Task: estimate the PBEsol result for MnFe3Al4 (Im-3m).
Answer: E_f -0.3 eV per atom

Task: estimate the r2SCAN result for Cd7Tb2(0001) (P-3m1, No. 164) (remark: on (0001), next to Cd and Tb).
Answer: r2SCAN energy of H2O fragments coadsorbed on neighboring sites -0.33 eV

Task: estimate the r2SCAN result for Sc6As2S (C2/m, No. 12).
Answer: average volume per atom 20 A^3/atom

Task: estimate the r2SCAN result for PrAsO3 (P21/m, No. 11) (remark: 4f moments left out).
Answer: magnetization M 0.0 Bohr magnetons per atom

Q: What does r²SCAN+rVV10 give for Zn2TeS (P3m1, No. 156)?
A: The compression modulus is 62 GPa.

Task: estimate the r2SCAN result for Al2NbTi3(10-12) (P-3m1, No. 164).
Answer: work function φ 4.3 eV

Q: What does r2SCAN give for AuCsSe2 (P4/mbm, No. 127)?
A: The elastic shear modulus is 11 GPa and the Young's modulus is 29 GPa.

Task: estimate the r2SCAN result for Au2WO4 (P-1).
Answer: E_f -1.2 eV per atom